Computed values

Ti6CN5 in C2/m
functional: MACE-MPA-0 (machine-learned potential)
heat of formation: -1.66 eV per atom

Zn5S3Se2 in R3m
functional: Stillinger-Weber (force field)
mean atomic volume: 21.0 Å³/atom

Au4Ni in Im-3m
functional: WC
remark: doubtful: it includes the strain energy of another functional's geometry
heat of formation: 0.34 eV per atom

lanthanum lutetium oxide (LaLuO3) in P3m1
functional: DFT-PBE
heat of formation: -3.48 eV per atom